DFT results

Task: estimate the LAK on r²SCAN geometries result for a Zn atom (bonded to 4 O and 1 H; to 4 O without the defect; 1.72 Å from the defect) at an O vacancy holding two H (charge +2; as one H on metal and a hydroxyl; the missing O was bonded to 3 Zn; nearest metals Zn at 1.8 Å, Zn at 2.2 Å, Zn at 2.5 Å, Zn at 3.2 Å and In at 3.7 Å) in InGaZnO₄ quenched into the amorphous state at 270 K ps⁻¹ (remark: such values missed their lab check; a learned potential made the glass).
Answer: QCC C_Q for Zn-67 12.6 MHz